First-principles data

Within LAK on r²SCAN geometries, an O atom (bonded to 3 In and 1 Zn; 4.00 Å from the defect) at an O vacancy holding two H (charge +2; as one H on metal and a hydroxyl; the missing O was bonded to 1 In and 3 Zn; nearest metals Zn at 1.9 Å, Zn at 2.0 Å, In at 2.2 Å, Zn at 2.2 Å and Zn at 2.8 Å) in amorphous In-Zn mixed oxide with a molar In-to-Zn ratio of 1:2 (remark: such values missed their lab check; a learned potential made the glass) is found to have a quadrupole coupling C_Q of ¹⁷O of 2.75 MHz.
An O atom (bonded to 4 Zn; 2.85 Å from the defect) at interstitial H (charge -1; as H on metal; nearest metals Zn at 1.6 Å, Zn at 1.7 Å, In at 3.3 Å, Zn at 3.5 Å and In at 3.6 Å) in amorphous In-Zn mixed oxide with a molar In-to-Zn ratio of 1:1 was studied in HSE06 on r²SCAN geometries (remark: such values missed their lab check; a learned potential made the glass; usually not the lowest form at this charge), where its quadrupole coupling C_Q of ¹⁷O equals 1.61 MHz.